First-principles data

We ran DFT-HSE06 on O interstitial near SiO2 on polar-face 4H-SiC (0.7 Å into the amorphous SiO2 from interface 1, the Si face, (0001), of 4H-SiC against SiO2, bonded to 1 C + 1 Si at charge +2, bonded to 1 Si at charge -2) (remark: one site in one model; this method missed its lab check) and found that its transition level above valence band of 4H-SiC (+2/0) is 0.56 eV, its transition level below conduction band of 4H-SiC (+2/0) is 2.58 eV, its transition level above valence band of amorphous SiO2 (+2/0) is 2.77 eV and its transition level below conduction band of amorphous SiO2 (+2/0) is 4.70 eV.